crystal & case & theory & remark & result \\
\hline
Sc-doped polar orthorhombic Hf$_{0.5}$Zr$_{0.5}$O$_2$ (Pca2₁) with Sc on 18.8% of cation sites and charge-compensating vacancies on 4.69% of O sites & no applied stress, random alloy modelled by one Hf$_{13}$Zr$_{13}$Sc$_6$O$_{61}$ SQS, single-domain, axis convention: 1 the longest axis, 3 parallel to P on the fluorite-referenced branch & r²SCAN+rVV10 & not checked against measurements; the polar phase is strongly distorted; a more distorted form of the stress-free polar phase is lower & piezoelectric modulus e$_{31}$ 0.97 C m⁻²; piezoelectric modulus e$_{32}$ -0.73 C m⁻²; piezoelectric modulus e$_{15}$ 0.34 C m⁻²; piezoelectric modulus e$_{24}$ 0.92 C m⁻² \\
polar orthorhombic ZrO$_2$ with Si substituting for 6.25% of the cations & one Zr$_{30}$Si$_2$O$_{64}$ quasi-random supercell as a single-domain (001) film, equibiaxial strain of -3%, Voigt axes set with 1 on the long axis and 3 on the polarization vector counted from the fluorite structure & GGA-PBEsol & not checked against measurements & piezoelectric modulus e$_{31}$ -0.48 C m⁻²; piezoelectric modulus e$_{32}$ -1.86 C m⁻²; piezoelectric modulus e$_{15}$ 0.08 C m⁻²; piezoelectric modulus e$_{24}$ 0.93 C m⁻² \\
Ca and Si co-doped wurtzite AlN (16.7% and 16.7% of cation sites, respectively) & fully relaxed, single Al$_{32}$Ca$_8$Si$_8$N$_{48}$ SQS, single domain & HSE & not checked against measurements & piezoelectric modulus e$_{31}$ -0.63 C m⁻²; piezoelectric modulus e$_{15}$ -0.36 C m⁻²; effective piezoelectric stress coefficient e$_{31}$,f of a clamped film -0.90 C m⁻² \\
wurtzite AlN with Sc on 41.7% of the cation sites & (0001) film at +1% biaxial strain, one quasi-random Al28Sc20N48 cell, single domain & r²SCAN+rVV10 & not checked against measurements & piezoelectric modulus e$_{31}$ -0.81 C m⁻²; piezoelectric modulus e$_{15}$ -0.15 C m⁻²; effective piezoelectric stress coefficient e$_{31}$,f of a clamped film -4.08 C m⁻² \\
polar orthorhombic (Pca21) HfO2 with Y on 12.5% of the cation sites and compensating vacancies on 3.12% of the O sites & (111) film at +2% biaxial strain, one quasi-random Hf28Y4O62 cell, single domain, axis 1 the long one and 3 along the polarization as counted from fluorite & LDA & not checked against measurements; the polar phase is strongly distorted & piezoelectric modulus e$_{31}$ -0.41 C m⁻²; piezoelectric modulus e$_{32}$ -1.08 C m⁻²; piezoelectric modulus e$_{15}$ 0.18 C m⁻²; piezoelectric modulus e$_{24}$ 0.97 C m⁻² \\
Sc-doped polar orthorhombic ZrO$_2$ (Pca2₁) with Sc on 12.5% of cation sites and charge-compensating vacancies on 3.12% of O sites & no applied stress, random alloy modelled by one Zr$_{28}$Sc$_4$O$_{62}$ SQS, single-domain, axis convention: 1 the longest axis, 3 parallel to P on the fluorite-referenced branch & GGA-PBEsol & not checked against measurements & piezoelectric modulus e$_{31}$ 1.57 C m⁻²; piezoelectric modulus e$_{32}$ -1.45 C m⁻²; piezoelectric modulus e$_{15}$ 0.08 C m⁻²; piezoelectric modulus e$_{24}$ 0.92 C m⁻² \\
polar orthorhombic (Pca21) ZrO2 with Lu on 12.5% of the cation sites and compensating vacancies on 3.12% of the O sites & stress-free, one quasi-random Zr28Lu4O62 cell, single domain, axis 1 the long one and 3 along the polarization as counted from fluorite & LDA & not checked against measurements; the polar phase is strongly distorted; the atoms moved further after the cell was relaxed, which leaves some stress & piezoelectric modulus e$_{31}$ 3.84 C m⁻²; piezoelectric modulus e$_{32}$ -1.28 C m⁻²; piezoelectric modulus e$_{15}$ 0.19 C m⁻²; piezoelectric modulus e$_{24}$ 1.25 C m⁻² \\
Ca and Hf co-doped wurtzite Al$_{0.67}$Sc$_{0.33}$N (8.33% and 8.33% of cation sites, respectively) & fully relaxed, single Al$_{24}$Sc$_{16}$Hf$_4$Ca$_4$N$_{48}$ SQS, single domain & r²SCAN & not checked against measurements & piezoelectric modulus e$_{31}$ -0.72 C m⁻²; piezoelectric modulus e$_{15}$ -0.19 C m⁻²; effective piezoelectric stress coefficient e$_{31}$,f of a clamped film -3.24 C m⁻² \\
Ba-doped polar orthorhombic HfO$_2$ (Pca2₁) with Ba on 3.12% of cation sites and charge-compensating vacancies on 1.56% of O sites & one Hf$_{31}$BaO$_{63}$ quasi-random supercell as a single-domain (111) film, equibiaxial strain of +3%, Voigt axes set with 1 on the long axis and 3 on the polarization vector counted from the fluorite structure & r²SCAN & not checked against measurements & piezoelectric modulus e$_{31}$ -6.09 C m⁻²; piezoelectric modulus e$_{32}$ -3.19 C m⁻²; piezoelectric modulus e$_{15}$ -0.91 C m⁻²; piezoelectric modulus e$_{24}$ 0.21 C m⁻² \\
polar orthorhombic Hf$_{0.5}$Zr$_{0.5}$O$_2$ with Ti substituting for 6.25% of the cations & one Hf$_{15}$Zr$_{15}$Ti$_2$O$_{64}$ quasi-random supercell as a single-domain (001) film, equibiaxial strain of -3%, Voigt axes set with 1 on the long axis and 3 on the polarization vector counted from the fluorite structure & r²SCAN+rVV10 & not checked against measurements & piezoelectric modulus e$_{31}$ -0.80 C m⁻²; piezoelectric modulus e$_{32}$ -2.00 C m⁻²; piezoelectric modulus e$_{15}$ -0.02 C m⁻²; piezoelectric modulus e$_{24}$ 0.94 C m⁻² \\
La-doped polar orthorhombic Hf$_{0.5}$Zr$_{0.5}$O$_2$ (Pca2₁) with La on 6.25% of cation sites and charge-compensating vacancies on 1.56% of O sites & one Hf$_{15}$Zr$_{15}$La$_2$O$_{63}$ quasi-random supercell as a single-domain (001) film, equibiaxial strain of -3%, Voigt axes set with 1 on the long axis and 3 on the polarization vector counted from the fluorite structure & LDA & not checked against measurements & piezoelectric modulus e$_{31}$ -0.24 C m⁻²; piezoelectric modulus e$_{32}$ -1.61 C m⁻²; piezoelectric modulus e$_{15}$ 0.13 C m⁻²; piezoelectric modulus e$_{24}$ 0.84 C m⁻² \\
Ge- and Ti-codoped o-Hf$_{0.5}$Zr$_{0.5}$O$_2$ (Pca2₁), Ge at 6.25% and Ti at 6.25% of the cation sublattice & no applied stress, random alloy modelled by one Hf$_{14}$Zr$_{14}$Ge$_2$Ti$_2$O$_{64}$ SQS, single-domain, axis convention: 1 the longest axis, 3 parallel to P on the fluorite-referenced branch & r²SCAN+rVV10 & not checked against measurements & piezoelectric modulus e$_{31}$ -3.38 C m⁻²; piezoelectric modulus e$_{32}$ -2.34 C m⁻²; piezoelectric modulus e$_{15}$ -0.48 C m⁻²; piezoelectric modulus e$_{24}$ 0.84 C m⁻² \\
polar orthorhombic (Pca21) Hf0.5Zr0.5O2 & (001) film at -3% biaxial strain, one quasi-random Hf16Zr16O64 cell, single domain, axis 1 the long one and 3 along the polarization as counted from fluorite & r²SCAN+rVV10 & not checked against measurements & piezoelectric modulus e$_{31}$ -0.67 C m⁻²; piezoelectric modulus e$_{32}$ -1.86 C m⁻²; piezoelectric modulus e$_{15}$ 0.01 C m⁻²; piezoelectric modulus e$_{24}$ 0.87 C m⁻² \\
wurtzite GaN alloyed with Sb at 25% of the cation sites & fully relaxed, single Ga$_{36}$Sb$_{12}$N$_{48}$ SQS, single domain & LDA & not checked against measurements; the gap is narrow, which makes responses unsure & piezoelectric modulus e$_{31}$ 0.30 C m⁻²; piezoelectric modulus e$_{15}$ -0.28 C m⁻²; effective piezoelectric stress coefficient e$_{31}$,f of a clamped film 0.43 C m⁻² \\
Be-doped polar orthorhombic ZrO$_2$ (Pca2₁) with Be on 3.12% of cation sites and charge-compensating vacancies on 1.56% of O sites & one Zr$_{31}$BeO$_{63}$ quasi-random supercell as a single-domain (001) film, equibiaxial strain of -2%, Voigt axes set with 1 on the long axis and 3 on the polarization vector counted from the fluorite structure & r²SCAN+rVV10 & not checked against measurements & piezoelectric modulus e$_{31}$ -0.39 C m⁻²; piezoelectric modulus e$_{32}$ -2.75 C m⁻²; piezoelectric modulus e$_{15}$ 0.27 C m⁻²; piezoelectric modulus e$_{24}$ 0.98 C m⁻² \\
Sr-doped polar orthorhombic Hf$_{0.5}$Zr$_{0.5}$O$_2$ (Pca2₁) with Sr on 3.12% of cation sites and charge-compensating vacancies on 1.56% of O sites & one Zr$_{16}$Hf$_{15}$SrO$_{63}$ quasi-random supercell as a single-domain (111) film, equibiaxial strain of +3%, Voigt axes set with 1 on the long axis and 3 on the polarization vector counted from the fluorite structure & GGA-PBEsol & not checked against measurements & piezoelectric modulus e$_{31}$ -2.55 C m⁻²; piezoelectric modulus e$_{32}$ -2.22 C m⁻²; piezoelectric modulus e$_{15}$ -0.45 C m⁻²; piezoelectric modulus e$_{24}$ 0.79 C m⁻² \\
Sc-doped polar orthorhombic ZrO$_2$ (Pca2₁) with Sc on 18.8% of cation sites and charge-compensating vacancies on 4.69% of O sites & no applied stress, random alloy modelled by one Zr$_{26}$Sc$_6$O$_{61}$ SQS, single-domain, axis convention: 1 the longest axis, 3 parallel to P on the fluorite-referenced branch & GGA-PBEsol & not checked against measurements; a more distorted form of the stress-free polar phase is lower & piezoelectric modulus e$_{31}$ 0.67 C m⁻²; piezoelectric modulus e$_{32}$ -1.14 C m⁻²; piezoelectric modulus e$_{15}$ 0.13 C m⁻²; piezoelectric modulus e$_{24}$ 1.11 C m⁻² \\
wurtzite AlN alloyed with Sc at 33.3% of the cation sites & single-domain (0001) epitaxial film, +3% biaxial strain, alloy modeled by one Al$_{32}$Sc$_{16}$N$_{48}$ SQS & r²SCAN+rVV10 & not checked against measurements & piezoelectric modulus e$_{31}$ -0.72 C m⁻²; piezoelectric modulus e$_{15}$ -0.06 C m⁻²; effective piezoelectric stress coefficient e$_{31}$,f of a clamped film -4.23 C m⁻² \\
Y-doped polar orthorhombic Hf$_{0.5}$Zr$_{0.5}$O$_2$ (Pca2₁) with Y on 12.5% of cation sites and charge-compensating vacancies on 3.12% of O sites & no applied stress, random alloy modelled by one Hf$_{14}$Zr$_{14}$Y$_4$O$_{62}$ SQS, single-domain, axis convention: 1 the longest axis, 3 parallel to P on the fluorite-referenced branch & HSE & not checked against measurements & piezoelectric modulus e$_{31}$ -0.14 C m⁻²; piezoelectric modulus e$_{32}$ -0.98 C m⁻²; piezoelectric modulus e$_{15}$ 0.17 C m⁻²; piezoelectric modulus e$_{24}$ 0.66 C m⁻² \\
Mg and Ta co-doped wurtzite AlN (33.3% and 16.7% of cation sites, respectively) & fully relaxed, single Al$_{24}$Mg$_{16}$Ta$_8$N$_{48}$ SQS, single domain & HSE & not checked against measurements & piezoelectric modulus e$_{31}$ -0.55 C m⁻²; piezoelectric modulus e$_{15}$ -0.18 C m⁻²; effective piezoelectric stress coefficient e$_{31}$,f of a clamped film -2.87 C m⁻² \\
polar o-ZrO$_2$ with 12.5% of the cations replaced by Y, placed by filling adjacent cation planes normal to its b axis in turn, and 3.12% of the O sites vacant for compensation & fully relaxed (zero stress), Zr$_{28}$Y$_4$O$_{62}$ supercell, single ferroelectric domain, Voigt axes 1 ∥ long lattice vector and 3 ∥ P counted from fluorite & HSE & not checked against measurements; the polar phase is strongly distorted & piezoelectric modulus e$_{31}$ -0.79 C m⁻²; piezoelectric modulus e$_{32}$ -1.05 C m⁻²; piezoelectric modulus e$_{15}$ -0.02 C m⁻²; piezoelectric modulus e$_{24}$ 0.73 C m⁻² \\
Mg-doped polar orthorhombic Hf$_{0.5}$Zr$_{0.5}$O$_2$ (Pca2₁) with Mg on 3.12% of cation sites and charge-compensating vacancies on 1.56% of O sites & one Zr$_{16}$Hf$_{15}$MgO$_{63}$ quasi-random supercell as a single-domain (001) film, equibiaxial strain of -2%, Voigt axes set with 1 on the long axis and 3 on the polarization vector counted from the fluorite structure & r²SCAN & not checked against measurements & piezoelectric modulus e$_{31}$ -0.72 C m⁻²; piezoelectric modulus e$_{32}$ -1.60 C m⁻²; piezoelectric modulus e$_{15}$ -0.04 C m⁻²; piezoelectric modulus e$_{24}$ 0.82 C m⁻² \\
polar orthorhombic (Pca21) HfO2 with Y on 12.5% of the cation sites, Si on 6.25% of the cation sites and compensating vacancies on 3.12% of the O sites & stress-free, one quasi-random Hf26Y4Si2O62 cell, single domain, axis 1 the long one and 3 along the polarization as counted from fluorite & GGA-PBEsol & not checked against measurements; the polar phase is strongly distorted & piezoelectric modulus e$_{31}$ -2.18 C m⁻²; piezoelectric modulus e$_{32}$ -1.75 C m⁻²; piezoelectric modulus e$_{15}$ -0.04 C m⁻²; piezoelectric modulus e$_{24}$ 0.71 C m⁻² \\
polar orthorhombic (space group No. 29) ZrO$_2$ co-substituted with La (6.25% of cation sites) and Gd (6.25% of cation sites) plus compensating O-site vacancies (3.12% of O sites) & no applied stress, random alloy modelled by one Zr$_{28}$La$_2$Gd$_2$O$_{62}$ SQS, single-domain, axis convention: 1 the longest axis, 3 parallel to P on the fluorite-referenced branch & GGA-PBEsol & not checked against measurements; the polar phase is strongly distorted & piezoelectric modulus e$_{31}$ 1.72 C m⁻²; piezoelectric modulus e$_{32}$ -0.55 C m⁻²; piezoelectric modulus e$_{15}$ 0.29 C m⁻²; piezoelectric modulus e$_{24}$ 1.05 C m⁻² \\
polar orthorhombic (Pca21) Hf0.5Zr0.5O2 with Ba on 6.25% of the cation sites and compensating vacancies on 3.12% of the O sites & (001) film at -2% biaxial strain, one quasi-random Hf15Zr15Ba2O62 cell, single domain, axis 1 the long one and 3 along the polarization as counted from fluorite & r²SCAN & not checked against measurements & piezoelectric modulus e$_{31}$ -0.98 C m⁻²; piezoelectric modulus e$_{32}$ -1.95 C m⁻²; piezoelectric modulus e$_{15}$ -0.13 C m⁻²; piezoelectric modulus e$_{24}$ 0.61 C m⁻² \\
Ba-doped polar orthorhombic ZrO$_2$ (Pca2₁) with Ba on 3.12% of cation sites and charge-compensating vacancies on 1.56% of O sites & one Zr$_{31}$BaO$_{63}$ quasi-random supercell as a single-domain (001) film, equibiaxial strain of -3%, Voigt axes set with 1 on the long axis and 3 on the polarization vector counted from the fluorite structure & GGA-PBEsol & not checked against measurements & piezoelectric modulus e$_{31}$ -0.56 C m⁻²; piezoelectric modulus e$_{32}$ -2.20 C m⁻²; piezoelectric modulus e$_{15}$ 0.00 C m⁻²; piezoelectric modulus e$_{24}$ 0.85 C m⁻² \\
polar orthorhombic (Pca21) Hf0.5Zr0.5O2 with La on 12.5% of the cation sites and compensating vacancies on 3.12% of the O sites & stress-free, one quasi-random Hf14Zr14La4O62 cell, single domain, axis 1 the long one and 3 along the polarization as counted from fluorite & LDA & not checked against measurements & piezoelectric modulus e$_{31}$ -0.43 C m⁻²; piezoelectric modulus e$_{32}$ -1.61 C m⁻²; piezoelectric modulus e$_{15}$ 0.19 C m⁻²; piezoelectric modulus e$_{24}$ 0.58 C m⁻² \\
polar orthorhombic (Pca21) ZrO2 with La on 12.5% of the cation sites and compensating vacancies on 3.12% of the O sites, with the dopants filling adjacent cation planes in turn, normal to the polar phase's b axis & stress-free, Zr28La4O62 cell, single domain, axis 1 the long one and 3 along the polarization as counted from fluorite & GGA-PBEsol & not checked against measurements; linear only in small strains & piezoelectric modulus e$_{31}$ -0.39 C m⁻²; piezoelectric modulus e$_{32}$ -1.44 C m⁻²; piezoelectric modulus e$_{15}$ -0.32 C m⁻²; piezoelectric modulus e$_{24}$ 0.57 C m⁻² \\
wurtzite ZnO alloyed with Be at 25% of the cation sites & single-domain (0001) epitaxial film, -3% biaxial strain, alloy modeled by one Zn$_{36}$Be$_{12}$O$_{48}$ SQS & GGA-PBEsol & not checked against measurements & piezoelectric modulus e$_{31}$ -1.02 C m⁻²; piezoelectric modulus e$_{15}$ -0.58 C m⁻²; effective piezoelectric stress coefficient e$_{31}$,f of a clamped film -1.12 C m⁻² \\
polar orthorhombic (Pca21) Hf0.5Zr0.5O2 with Sc on 12.5% of the cation sites and compensating vacancies on 3.12% of the O sites & (001) film at 0% biaxial strain, one quasi-random Hf14Zr14Sc4O62 cell, single domain, axis 1 the long one and 3 along the polarization as counted from fluorite & LDA & not checked against measurements; the polar phase is strongly distorted & piezoelectric modulus e$_{31}$ 1.14 C m⁻²; piezoelectric modulus e$_{32}$ -0.94 C m⁻²; piezoelectric modulus e$_{15}$ 0.38 C m⁻²; piezoelectric modulus e$_{24}$ 1.09 C m⁻² \\
Pca2_1 Hf$_{0.5}$Zr$_{0.5}$O$_2$:W with 12.5% W and 6.25% charge-compensating vacancies, both on the cation sublattice & no applied stress, random alloy modelled by one Zr$_{14}$Hf$_{12}$W$_4$O$_{64}$ SQS, single-domain, axis convention: 1 the longest axis, 3 parallel to P on the fluorite-referenced branch & HSE & not checked against measurements; the polar phase is strongly distorted & piezoelectric modulus e$_{31}$ -2.41 C m⁻²; piezoelectric modulus e$_{32}$ -1.15 C m⁻²; piezoelectric modulus e$_{15}$ -0.39 C m⁻²; piezoelectric modulus e$_{24}$ 0.08 C m⁻² \\
Pca2_1 ZrO$_2$:Mo with 12.5% Mo and 6.25% charge-compensating vacancies, both on the cation sublattice & no applied stress, random alloy modelled by one Zr$_{26}$Mo$_4$O$_{64}$ SQS, single-domain, axis convention: 1 the longest axis, 3 parallel to P on the fluorite-referenced branch & r²SCAN+rVV10 & not checked against measurements & piezoelectric modulus e$_{31}$ -2.37 C m⁻²; piezoelectric modulus e$_{32}$ -2.47 C m⁻²; piezoelectric modulus e$_{15}$ -0.35 C m⁻²; piezoelectric modulus e$_{24}$ 0.70 C m⁻² \\